{"compound": "orthorhombic Ni3Co4", "space_group": "Immm", "system": "(0 1 1)-oriented surface, terminated by Ni over Ni and Co and, on the other side, terminated by Ni over Co", "method": "r²SCAN", "mean E_surf [J m⁻²]": 2.69, "azimuthally averaged mean surface stress (tensile > 0) [N/m]": 0.8}
{"compound": "Sn3Se3S", "space_group": "P21/m", "method": "r2SCAN+rVV10", "formation energy per atom [eV/atom]": -0.45}
{"compound": "orthorhombic PtNiMnV", "space_group": "Pmmm", "system": "(1 1 1)-oriented surface, terminated by PtNiMnV over PtNiMnV", "method": "r²SCAN", "workfunction [eV]": 4.75}
{"compound": "monoclinic zirconium dioxide", "system": "calcium–calcium complex (Ca_Zr–Ca_Zr)", "method": "HSE06", "remark": "the host may rearrange around Ca_Zr–Ca_Zr(0); the host may rearrange around Ca_Zr–Ca_Zr(-1)", "charge-state transition level (0/−1) referenced to the VBM [eV]": 0.82, "charge-state transition level (0/−1) under the CBM [eV]": 4.39}
{"compound": "trigonal Re2EuO8", "space_group": "P-3m1", "method": "HSE06", "calculated monolayer energy gap [eV]": 1.29}
{"compound": "wurtzite aluminum nitride", "space_group": "P63mc", "system": "sulfur–hafnium complex (S_N–Hf_Al)", "method": "HSE06", "binding energy (p-type limit, EF = Ev, isolated defects minus complex) [eV]": -0.77, "binding energy (EF = Ev + Eg/2, isolated defects minus complex) [eV]": -0.77, "binding energy (n-type limit, EF = Ec, isolated defects minus complex) [eV]": 0.90, "binding energy (neutral defects, isolated defects minus complex) [eV]": 1.05}
{"compound": "low quartz (silicon dioxide)", "system": "sodium interstitial (Na_i)", "method": "HSE06", "remark": "the host may rearrange around Na_i(-1)", "metastable charge-state transition level (0/−1) referenced to the VBM [eV]": 6.17, "metastable charge-state transition level (0/−1) under the CBM [eV]": 1.62}
{"compound": "orthorhombic SnSr2", "space_group": "Pnma", "system": "(1 0 0)-oriented surface, terminated by Sr over Sr and 2 Sn, from the bulk band edges", "method": "HSE06", "ionization energy [eV]": 2.35}
{"compound": "monoclinic SrSe2F10", "space_group": "C2/c", "system": "(1 1 1)-oriented surface, terminated by F over half a layer of F, F (out of SeF2), half a layer of F, half a layer of F, SeF (out of SeF2), half a layer of F, Se and Sr, from the bulk band edges", "method": "r2SCAN+rVV10", "E_vac − E_CBM [eV]": 4.13}
{"compound": "L12 Ni3Ge", "system": "(1 1 0)-oriented surface, terminated by half a layer of NiGe over 2 Ni", "method": "r²SCAN", "half the trace of the surface stress tensor (tensile positive) [N/m]": 2.0}
{"compound": "Mo0.762V0.238Si2", "space_group": "P6222", "system": "random alloy", "method": "r²SCAN", "formation energy per atom [eV/atom]": -0.45}
{"compound": "hexagonal dysprosia", "system": "magnesium replacing dysprosium (Mg_Dy), at the chemical potential limit most favorable to the defect", "method": "r2SCAN with HSE06 band edges", "remark": "further charges may be stable", "formation energy with the Fermi level at midgap [eV]": -0.06}
{"compound": "baddeleyite-type hafnia", "system": "lanthanum–carbon complex (La_Hf–C_O)", "method": "r²SCAN", "remark": "the host may rearrange around C_O–La_Hf(+5); C_O–La_Hf(+5) may not be converged", "metastable charge-state transition level (+5/+4) referenced to the VBM [eV]": 2.08}
{"compound": "orthorhombic CuKS", "space_group": "Pnma", "system": "hydrogen interstitial (H_i)", "method": "DD-RSH-CAM", "charge-state transition level (+1/0) referenced to the VBM [eV]": 2.58, "charge-state transition level (+1/0) under the CBM [eV]": 2.08, "charge-state transition level (0/−1) referenced to the VBM [eV]": 2.86, "charge-state transition level (0/−1) under the CBM [eV]": 1.80}
{"compound": "LaSc0.5Pd0.5O3", "space_group": "Pnma", "system": "random alloy", "method": "r²SCAN", "average magnitude of the local Pd spin moment (atomic spheres) [μB]": 0.31}
{"compound": "cubic SnCa6O8", "space_group": "Fm-3m", "system": "lithium replacing calcium (Li_Ca)", "method": "r2SCAN with HSE06 band edges", "emission bandwidth at 300 K for electron capture by a center of charge 0 [eV]": 0.59}
{"compound": "rhombohedral tantalum(IV) sulfide (TaS2)", "space_group": "R-3m", "system": "(0001)-oriented surface, terminated by S over Ta", "method": "r2SCAN+rVV10", "γ_surf [J m⁻²]": 0.19}
{"compound": "rhombohedral Ga4ZnAs4S", "space_group": "R3m", "system": "arsenic-on-sulfur antisite (As_S), at the chemical potential limit most favorable to the defect", "method": "r2SCAN with HSE06 band edges", "formation energy with the Fermi level at midgap [eV]": -0.44}
{"compound": "tetragonal ordered Mg0.2Cd0.8S", "space_group": "I-4", "system": "neutral vacancy on the sulfur sublattice (V_S), S-rich growth conditions, 2c site at fractional coordinates (0, 0.5, 0.25)", "method": "r2SCAN+rVV10", "formation energy E_f [eV]": 2.93}
{"compound": "ZrTa2C3", "space_group": "Immm", "system": "(001) surface, ending in half a plane of ZrC over TaC", "method": "r²SCAN", "workfunction [eV]": 2.62}
{"compound": "trigonal molybdenum sulfide selenide (MoSeS)", "space_group": "P-3m1", "system": "fluorine replacing sulfur (F_S)", "method": "r2SCAN+rVV10 with HSE06 band edges", "emission bandwidth at 300 K for electron capture by a center of charge +1 [eV]": 0.26}
{"compound": "monoclinic ordered TiTe1.5S0.5", "space_group": "Pm", "method": "r2SCAN+rVV10", "formation energy per atom [eV/atom]": -1.00}
{"compound": "GeSb4S7", "space_group": "P21/m", "system": "S vacancy, site 2e at 0.54 0.25 0.32", "method": "DD-RSH-CAM", "remark": "further charges may be stable", "charge-state transition level (+2/−2) referenced to the VBM [eV]": 1.08, "charge-state transition level (+2/−2) under the CBM [eV]": 0.52}
{"compound": "monoclinic NbCa7Si2N9", "space_group": "P21/m", "system": "(0 1 0)-oriented surface, terminated by Ca over 2 Ca, from the bulk band edges", "method": "r²SCAN", "E_vac − E_CBM [eV]": 0.33}